Computed values

GGA-PBEsol run on orthorhombic Sr₂Au₃Ga [Pmm2], V_Au⁰ (next to 3 Au), simulation box of 24 atoms finished: density of states within about 0.4 eV of the Fermi level = 0.513 states/eV per atom